DFT results

Formula; Symmetry; System; Functional; Remark; Result
BiI3; P-31m; I vacancy; r2SCAN+rVV10 with HSE06 band edges; further charges may be stable; PL band width W(300 K) for hole capture by the -1 state 0.40 eV
3R-MoTe2; #160; native Te interstitial (Te_i); r2SCAN+rVV10 with HSE06 band edges; further charges may be stable; full width at half maximum of the emission band at room temperature for electron capture at charge +2 0.28 eV
OsSbSe; #14; Cl dopant on a Se site (ClSe); r2SCAN with HSE06 band edges; -; PL band width W(300 K) for hole capture by the 0 state 0.25 eV
sinoite (Si2ON2); -; N on the O site (NO); DFT-HSE06; -; full width at half maximum of the emission band at room temperature for electron capture at charge 0 0.77 eV
Y3ScO6; R-3; F on O's site, site 18f at 0.03 0.21 0.4; r2SCAN with HSE06 band edges; -; PL band width W(300 K) for hole capture by the 0 state 0.68 eV
beta-Y2Si2O7; #12; Mg dopant on an Y site (MgY); r2SCAN with HSE06 band edges; further charges may be stable; full width at half maximum of the emission band at room temperature for electron capture at charge 0 0.81 eV
CaB4S7; #31; Fe dopant on a Ca site (FeCa); r2SCAN with HSE06 band edges; -; PL band width W(300 K) for hole capture by the -1 state 0.36 eV
ilmenite-type MgGeO3; #148; Li dopant on a Mg site (LiMg); r2SCAN with HSE06 band edges; further charges may be stable; full width at half maximum of the emission band at room temperature for electron capture at charge 0 0.73 eV
LiCuCO3; P21/c; N on O's site, site 4e at 0.14 -0.0 0.32; r2SCAN with HSE06 band edges; further charges may be stable; full width at half maximum of the emission band at room temperature for electron capture at charge 0 0.56 eV
Ba2TeSe2; #139; N dopant on a Se site (NSe); r2SCAN+rVV10 with HSE06 band edges; -; full width at half maximum of the emission band at room temperature for electron capture at charge 0 0.38 eV
ZnSnF6; R-3; F vacancy; r2SCAN with HSE06 band edges; -; PL band width W(300 K) for hole capture by the 0 state 0.84 eV
Li2CN2; #139; native N interstitial (N_i); r2SCAN with HSE06 band edges; -; PL band width W(300 K) for hole capture by the 0 state 0.84 eV
AuLaBaSeS2; #63; Zr dopant on a La site (ZrLa); r2SCAN+rVV10 with HSE06 band edges; further charges may be stable; PL band width W(300 K) for hole capture by the 0 state 0.35 eV
V2O5; #12; Mo dopant on a vanadium site (Mo_V); r2SCAN+rVV10 with HSE06 band edges; further charges may be stable; PL band width W(300 K) for hole capture by the 0 state 0.48 eV
B-Ta2O5; C2/c; Fe on Ta's site; r2SCAN with HSE06 band edges; -; full width at half maximum of the emission band at room temperature for electron capture at charge -1 0.79 eV
Bi2GeO5; Cmc21; N on O's site, site 4a at 0 0.42 0.77; r2SCAN with HSE06 band edges; -; full width at half maximum of the emission band at room temperature for electron capture at charge 0 0.52 eV